Computed values

formula	space group	method	remark	result	lab value
Ge$_3$Si$_2$C	P3m1, trigonal	PET-OMAD-S (machine-learned potential)	-	elastic modulus C$_{44}$ 47.57 GPa; ν$_{VRH}$ 0.264; empirical-model Hv 7.677 GPa; polycrystalline P-wave velocity 6.013 km/s; shear sound speed (polycrystalline) 3.405 km/s; elastic-constant Debye temperature T$_D$ 429.7 K	-
ordered W$_{0.4}$Mo$_{0.6}$N	P-6m2, hexagonal	PET-MAD-S 1.6 (machine-learned potential)	-	elastic modulus C$_{44}$ 73.58 GPa; ν$_{VRH}$ 0.335	-
CaZnPH	R-3m, rhombohedral	PET-OMAD-S (machine-learned potential)	-	elastic modulus C$_{44}$ 46.52 GPa; ν$_{VRH}$ 0.191; polycrystalline P-wave velocity 6.013 km/s; shear sound speed (polycrystalline) 3.717 km/s; elastic-constant Debye temperature T$_D$ 483.5 K	-
Ag$_3$Cu$_2$Al$_2$	R3m, rhombohedral	EAM (force field)	-	elastic modulus C$_{44}$ 33.00 GPa; ν$_{VRH}$ 0.359; polycrystalline P-wave velocity 4.710 km/s; shear sound speed (polycrystalline) 2.207 km/s; elastic-constant Debye temperature T$_D$ 296.0 K	-
RbScPo$_2$	R-3m, rhombohedral	r2SCAN meta-GGA	-	elastic modulus C$_{44}$ 18.75 GPa; ν$_{VRH}$ 0.250; polycrystalline P-wave velocity 2.885 km/s; shear sound speed (polycrystalline) 1.666 km/s; elastic-constant Debye temperature T$_D$ 165.3 K	-
CaCu2Ge	P63/mmc	PET-MAD-S 1.6 (machine-learned potential)	-	elastic modulus C$_{44}$ 19.31 GPa; ν$_{VRH}$ 0.250; polycrystalline P-wave velocity 4.605 km/s; shear sound speed (polycrystalline) 2.660 km/s; elastic-constant Debye temperature T$_D$ 332.6 K	-
Cu$_2$SnBi	P-3m1, trigonal	MACE-MPA-0 (machine-learned potential)	-	elastic modulus C$_{44}$ 28.41 GPa; ν$_{VRH}$ 0.352; polycrystalline P-wave velocity 3.177 km/s; shear sound speed (polycrystalline) 1.520 km/s; elastic-constant Debye temperature T$_D$ 185.6 K	-
Hf2Pt2AlSb	I-42d	PET-OMat-S (machine-learned potential)	-	elastic modulus C$_{44}$ 69.97 GPa; highest Γ-point phonon frequency of the simulation cell 303.0 1/cm; ν$_{VRH}$ 0.310; polycrystalline P-wave velocity 4.400 km/s; shear sound speed (polycrystalline) 2.307 km/s; elastic-constant Debye temperature T$_D$ 279.6 K	-
Mg$_2$Cd$_3$S$_4$Se	R3m, rhombohedral	PET-OMat-S (machine-learned potential)	-	elastic modulus C$_{44}$ 15.19 GPa; ν$_{VRH}$ 0.346	-
WSiC$_2$	R3m, rhombohedral	PET-OMat-S (machine-learned potential)	-	elastic modulus C$_{44}$ 67.53 GPa; ν$_{VRH}$ 0.336; polycrystalline P-wave velocity 6.207 km/s; shear sound speed (polycrystalline) 3.084 km/s; elastic-constant Debye temperature T$_D$ 453.8 K	-
Ta$_3$Fe$_8$Sn	R3m, rhombohedral	PET-OMat-S (machine-learned potential)	-	elastic modulus C$_{44}$ 64.85 GPa; ν$_{VRH}$ 0.279; polycrystalline P-wave velocity 4.484 km/s; shear sound speed (polycrystalline) 2.482 km/s; elastic-constant Debye temperature T$_D$ 346.6 K	-
Zr8Cu	I4/mmm	MEAM (force field)	-	elastic modulus C$_{44}$ 53.87 GPa; ν$_{VRH}$ 0.328; polycrystalline P-wave velocity 4.688 km/s; shear sound speed (polycrystalline) 2.370 km/s; elastic-constant Debye temperature T$_D$ 282.7 K	-
SrSbAsO$_6$	P312, trigonal	MACE-MPA-0 (machine-learned potential)	-	elastic modulus C$_{44}$ 38.22 GPa; ν$_{VRH}$ 0.285; polycrystalline P-wave velocity 5.809 km/s; shear sound speed (polycrystalline) 3.184 km/s; elastic-constant Debye temperature T$_D$ 438.9 K	-
Zr$_3$Rh$_2$PdAl$_3$	P-62m, hexagonal	MACE-MPA-0 (machine-learned potential)	-	elastic modulus C$_{44}$ 76.03 GPa; ν$_{VRH}$ 0.382; polycrystalline P-wave velocity 5.262 km/s; shear sound speed (polycrystalline) 2.301 km/s; elastic-constant Debye temperature T$_D$ 298.6 K	-
wurtzite InP	P63mc	PET-OMat-S+D3(BJ) (machine-learned potential)	-	elastic modulus C$_{44}$ 26.36 GPa; ν$_{VRH}$ 0.289; polycrystalline P-wave velocity 4.711 km/s; shear sound speed (polycrystalline) 2.564 km/s; elastic-constant Debye temperature T$_D$ 289.1 K	InP (F-43m): longitudinal speed of sound 4.99 km/s, transverse speed of sound 3.1 km/s; InP (zincblende, F-43m): Poisson's ratio 0.369 (300 K, stress and strain within {111} plane; derived from measured elastic constants, ultrasonic wave velocity), Debye temperature 321 K (300 K)
double perovskite Sr$_2$IrCuO$_6$	-	SevenNet-0 (machine-learned potential)	not the ground state; doubtful: it relaxed to a cell whose proportions differ from the given one's by over 8%	elastic modulus C$_{44}$ 35.95 GPa; ν$_{VRH}$ 0.337; polycrystalline P-wave velocity 4.696 km/s; shear sound speed (polycrystalline) 2.327 km/s; elastic-constant Debye temperature T$_D$ 333.9 K	-